Calculated properties

- Mg1 O1 Se1 (R3m): MACE-MPA-0 (machine-learned potential) volume 16.4 Å3/atom
- Al2B2N2AsP (P3m1), 3 + 3 superlattice: PBE volume 12.1 Å3/atom
- ordered AlSe0.5S0.5, ultrathin sheet, parallel-stacked bilayer, Se on top of Al: r²SCAN+D3(BJ) ionization potential 5.99 eV
- In1 S1 Sc1 Te2, ultrathin sheet, parallel-stacked bilayer, S on top of In: PBE+D3(BJ) (remark: doubtful) ionization potential 4.86 eV
- S1 Ta1 Te1, ultrathin sheet: LDA (remark: doubtful) WF 4.31 eV
- B1 N1, ultrathin sheet, parallel-stacked bilayer, N on top of B: PBE+D2 (remark: doubtful) ionization potential 5.69 eV
- NaAgCl2 (P4/mmm), 1 + 1 superlattice: PBEsol electron effective mass m* 0.29 m0
- Ag1 Au1 Cd1 Mg2 Zn1 (P3m1), superlattice period 2 + 2: PBE electronic density of states near the Fermi level (within about 0.4 eV) 0.273 states/eV per atom